Simulation summary

| Formula | Symmetry | System | Functional | Remark | Result |
|---|---|---|---|---|---|
| bcc niobium | - | +1.8% shear strain between [110] and [001] | MS1 | doubtful: the k-mesh, or the interpolation on it, may be too coarse | E(ε) − E(0) 0.439 meV/atom; shear stress component 0.354 GPa |
| H-phase Ti2AlC | - | +4.5% biaxial strain in the (10-10) plane, other dimensions held | SevenNet-l3i5 (machine-learned potential) | - | E(ε) − E(0) 50.84 meV/atom; average in-plane stress (tensile positive) 11.69 GPa |
| Pd-Cu-Al compound PdCu2Al3 | P4/mmm, tetragonal | -0.8% biaxial strain in the (001) plane | r2SCAN | doubtful | E(ε) − E(0) 0.667 meV/atom |
| VCoGe2 (vanadium cobalt germanide) | P4/nmm, tetragonal | +1% biaxial strain in the (001) plane | SevenNet-l3i5 (machine-learned potential) | - | E(ε) − E(0) 1.905 meV/atom; average in-plane stress (tensile positive) 2.120 GPa |